Simulation summary

Task: estimate the vdW-DF2 result for MeSH adsorbed on bare Mo(110) (adsorbed as the whole molecule, 0.89 per square nanometre) (remark: at best metastable, as a reacted form is lower in r2SCAN+rVV10).
Answer: minimum S-Mo distance between adsorbate S and surface Mo 2.54 angstrom